ordered MgS₀.₅Te₀.₅ in P3m1, -1% (112̄0) biaxial strain by PBE0@PBE => theoretical VBM–CBM gap 3.03 eV
4H-ZnS in P63mc, -0.8% biaxial strain in the (0001) plane by AM05 => theoretical VBM–CBM gap 2.51 eV [lab value: unstrained ZnS (4H, P63mc): band gap = 3.85 eV]